DFT results

Al₄RuBa (space group Pmma) was studied in r2SCAN, where its σ_abs/V for a small spherical nanoparticle in water at λ = 400–700 nm equals 15 μm²/μm³ and its σ_abs/V for a small spherical nanoparticle in water at λ = 700–1350 nm equals 8.5 μm²/μm³.
RhCr (space group Pmma) was studied in r2SCAN, where its NN Cr–Rh separation equals 2.62 Å.
InAuAgSr (space group R3m) was studied in r2SCAN, where its imaginary part of the interband dielectric function at 0.5 eV equals 62, its imaginary part of the interband dielectric function at 0.75 eV equals 35, its imaginary part of the interband dielectric function at 1 eV equals 22, its imaginary part of the interband dielectric function at 1.25 eV equals 14, its imaginary part of the interband dielectric function at 1.5 eV equals 10 and its imaginary part of the interband dielectric function at 2 eV equals 4.9.
Within r2SCAN, In₉Rh₂K (space group P6/mmm) is found to have a rhodium 4d density of states at the Fermi energy per eV per rhodium atom of 0.18, an indium 5s density of states at the Fermi energy per eV per indium atom of 0.025 and an indium 5p density of states at the Fermi energy per eV per indium atom of 0.15.
Within r²SCAN+U, CdFeSn(PO4)3 (space group R3c) is found to have a NN P–O separation of 1.51 Å, a NN Fe–O separation of 1.94 Å, a NN Sn–O separation of 1.99 Å and a NN Cd–O separation of 2.30 Å.
Ni₂YbAs₂ (space group I4/mmm) was studied in r2SCAN, where its E_f equals -0.78 eV/atom.
K2Zn3RuF12 (space group R-3m) was studied in r2SCAN, where its NN Ru–F separation equals 1.92 Å, its NN Zn–F separation equals 1.97 Å and its NN K–F separation equals 2.80 Å.
Within r2SCAN, IrVGe (space group P6̄m2) is found to have a Vzz(V) of -2.30 ×10²¹ V/m², an electric field gradient asymmetry η at the vanadium nucleus of 0.00, a size of the V NMR quadrupolar coupling CQ of 2.89 MHz, a highest-frequency V NQR line of 0.620 MHz, a Vzz(Ge) of 16.8 ×10²¹ V/m² and an electric field gradient asymmetry η at the germanium nucleus of 0.00.
Within r²SCAN+rVV10, C₄₀H₂₄N₂Ni₂O₁₀ (space group P1̄) is found to have an elastic constant C24 of 1.4 GPa, an elastic constant C25 of 0.7 GPa, an elastic constant C26 of 2.6 GPa, an elastic constant C34 of 9.5 GPa, an elastic constant C35 of -18.7 GPa and an elastic constant C36 of -4.4 GPa.
Cs4Ge3Br10 (space group I4/mmm) was studied in r²SCAN+rVV10, where its E_f equals -1.33 eV/atom.
PtVNb₂ (space group P4₂/mmc) was studied in r2SCAN, where its elastic constant C11 equals 389 GPa, its elastic constant C12 equals 131 GPa, its elastic constant C13 equals 97.5 GPa, its elastic constant C33 equals 386 GPa, its elastic constant C44 equals 79.2 GPa and its elastic constant C66 equals 76.2 GPa.
C₁₄H₁₈Cl₂HgN₂ (space group P4̄b2) was studied in r²SCAN+rVV10 shifted to the HSE06 gap, where its RI (long-wavelength limit) equals 1.75, its electronic dielectric constant equals 3.06, its refractive index at 589 nm equals 1.79, its birefringence Δn at long wavelengths equals 0.174, its birefringence at 589 nm equals 0.192 and its Abbe number Vd equals 29.